Crystal, Space group, Theory, Result
Sc2Te3, P21/m, r²SCAN+rVV10, Sc 3d PDOS per atom integrated over occupied states 1.7; occupied Sc 3d band center relative to the valence band maximum -2.36 eV; Te 5s PDOS per atom integrated over occupied states 1.8; occupied Te 5s band center relative to the valence band maximum -10.88 eV; Te 5p PDOS per atom integrated over occupied states 4.6; occupied Te 5p band center relative to the valence band maximum -2.45 eV
Rb2PuO3, C2/m, r²SCAN+U, volume per atom 18.9 Å³ per atom
MgRh6In5, Cmmm, r2SCAN, average Bader charge of Mg 1.61 e; average Bader charge of Rh -0.81 e; average Bader charge of In 0.65 e
Mg2CrV3S8, R-3m, r2SCAN, average Bader volume of Mg 6.3 Å³; average Bader volume of Cr 9.8 Å³; average Bader volume of V 9.9 Å³; average Bader volume of S 27.0 Å³
ZnCoIrO6, P-31c, r²SCAN+U, incompressibility 157 GPa
EuBi2, Cmcm, r²SCAN+rVV10, magnetic moment per atom 0.00 μB/atom
La4AgAu3, Pm, r2SCAN, CIELAB lightness L* 81; CIE a* -1; CIE 1976 b* coordinate 13; chroma C* 13
Na3CeZr2Te6, C2/m, r²SCAN+rVV10, magnetic moment per atom 0.24 μB/atom